Simulation summary

With LAK on r2SCAN geometries, we obtain for an O atom (bonded to 3 Ga; 3.37 Å from the defect) at interstitial H (charge -1; as a hydroxyl; nearest metals Ga at 2.4 Å, Zn at 2.7 Å, Ga at 2.7 Å, Ga at 3.0 Å and Zn at 3.1 Å) in amorphous Ga-Zn oxide (Ga:Zn = 2:1) (remark: such values missed their lab check; a learned potential made the glass; metals trap two of the electrons) a C_Q (e²qQ/h) of ¹⁷O of 5.34 MHz.
With TASK on r2SCAN+rVV10 geometries, we obtain for a short-circuited TiN(111)/Hf₀.₅Zr₀.₅O₂(001)/TiN(111) capacitor with a polar Pca2_1 film and Ti-terminated electrodes (8 cation planes thick, ordered alloy, rock-salt TiN strained to fit the film, abrupt single-domain model, polarization counted from cubic fluorite, with Ti in place of all the outermost cations at its top interface) (remark: not checked against measurements; sensitive to spin; electrons in the film probably pin an interface's barrier) a Δ[(φn,top + φn,bottom)/2] between polarization states (up − down) of -0.15 eV.
Calculations on Si_Al near the a-Al₂O₃/a-InGa₃Zn₂O₈ interface (5.0 Å into the amorphous Al2O3 from interface 2, at a site bonded to 5 O, Fermi level at the VBM of amorphous InGa3Zn2O8, against Si and fcc Al) with HSE06 hybrid DFT (remark: one site in one model; a hybrid's energy for a metal is a doubtful reference; not checked against measurements) yield a ΔEf, charge state +1 of -1.22 eV.
With r2SCAN+rVV10//rev-vdW-DF2, we obtain for (CH₃)₂NNH₂* dissociation to CH₃N(CH₂)NH₂* + H* on CO/Ru(0001) with 9.8 CO species/nm² (1.02 nm² cell) (remark: the same calculation in rev-vdW-DF2 missed its lab check on clean surfaces' barriers; the layer rearranges into a higher form than its reference, and a lower one may exist) an intrinsic activation energy of the surface step, from the adsorbed reactant of 0.69 eV and a ΔEa,app (covered − clean), with gas-phase reference states of 0.44 eV.